Calculated properties

Formula; Symmetry; Case; Theory; Remark; Result
YNi2CuGa4; R-3m; (11-20) surface, 10.1 Å film; HSE06; doubtful: it includes the strain energy of another functional's geometry; specific surface energy 1.2 J/m^2
CdHgSTe; I212121; neutral Hg-on-S antisite, 32-atom cell, from the pure elements; MACE-MPA-0 (machine-learned potential); -; formation energy E_f 1.6 eV